Simulation summary

DFT (r2SCAN) run on Ni₂Pd₃(110) surface [C2/c] finished: surface energy γ = 1.8 J/m2
DFT (r2SCAN) run on In₂Ti₂O₇(20-1) surface [C2/m] finished: surface energy γ = 1.1 J/m2
DFT (r2SCAN) run on K₂PbO₃(100) surface [Cmc2₁] finished: surface energy γ = 0.4 J/m2
DFT (r2SCAN) run on Th3In2C [P4132], (211) surface finished: surface energy γ = 1.1 J/m2
DFT (r2SCAN) run on K5Sb2P2 [C2/m], (001) surface (remark: perhaps lowered by a distortion) finished: surface energy γ = 0.2 J/m2
DFT (r2SCAN) run on Rh4ZnSi2 [P4/mmm], (201) surface finished: surface energy γ = 2.0 J/m2
r²SCAN+rVV10 run on Bi₃SbTe₂(11-2) surface [C2/c] finished: surface energy γ = 0.4 J/m2
DFT (r2SCAN) run on CeV₂O₅(021) surface [Cmcm] finished: surface energy γ = 1.0 J/m2
DFT (r2SCAN) run on Cr₅Se₈(20-1) surface [C2/m] finished: surface energy γ = 0.3 J/m2
DFT (r2SCAN) run on LiCaTa₂O₆F(211) surface [Imma] finished: surface energy γ = 1.2 J/m2
DFT-PBEsol run on Nb4CrSi3 [I4/mcm], (211) surface, no spin finished: surface energy γ = 2.7 J/m2
r²SCAN+rVV10 run on Ta₆C₃N(11-26) surface [R3] finished: surface energy γ = 3.2 J/m2
DFT (r2SCAN) run on BaGe₆N₈(110) surface [Imm2] finished: surface energy γ = 1.5 J/m2
DFT (r2SCAN) run on AcOF(111) surface [F-43m] (remark: may be polar) finished: surface energy γ = 1.0 J/m2
DFT (r2SCAN) run on Co2Al2Si [P-3m1], (11-20) surface, no spin finished: surface energy γ = 2.1 J/m2
DFT (r2SCAN) run on TiSn₄O₁₀(100) surface [P-1] finished: surface energy γ = 1.3 J/m2
DFT (r2SCAN) run on BaCd₄Ge₂(041) surface [Cmmm] finished: surface energy γ = 0.5 J/m2
r²SCAN+rVV10 run on sulvanite-type Cu₃NbTe₄(100) surface (remark: may be polar) finished: surface energy γ = 0.7 J/m2
DFT (r2SCAN) run on Li5YS4 [Immm], (015) surface finished: surface energy γ = 0.5 J/m2
DFT (r2SCAN) run on CoCu3Al4 [P4/mmm], (110) surface finished: surface energy γ = 1.3 J/m2
DFT (r2SCAN) run on B3 AlP(110) surface finished: surface energy γ = 1.0 J/m2
r²SCAN+rVV10 run on KSrN₄(001) surface [C2/m] finished: surface energy γ = 0.6 J/m2
r²SCAN+rVV10 run on Cd₅TeSe₄(10-10) surface [P3m1] finished: surface energy γ = 0.4 J/m2
DFT (r2SCAN) run on Sc₁₀Ge₃Sb₃(11-22) surface [P-62m] finished: surface energy γ = 1.2 J/m2
r²SCAN+rVV10 run on NaRhBi(102) surface [Pnma] finished: surface energy γ = 0.7 J/m2
DFT (r2SCAN) run on YRu₃B₂(10-10) surface [P6/mmm] finished: surface energy γ = 2.4 J/m2
r²SCAN+U run on MnGaSbO₅(011) surface [Pbam] finished: surface energy γ = 0.6 J/m2
DFT (r2SCAN) run on BaCuTe₂(110) surface [P4/nmm] finished: surface energy γ = 0.3 J/m2
DFT (r2SCAN) run on Pt₃Al(110) surface [Pm-3m] finished: surface energy γ = 2.0 J/m2
DFT (r2SCAN) run on LiZn₂GaS₄(102) surface [I-42m] finished: surface energy γ = 0.6 J/m2
DFT (r2SCAN) run on Li₂SnSe₃(100) surface [Cc] finished: surface energy γ = 0.3 J/m2
r²SCAN+rVV10 run on MgIn₂Bi(001) surface [P4/mmm] finished: surface energy γ = 0.4 J/m2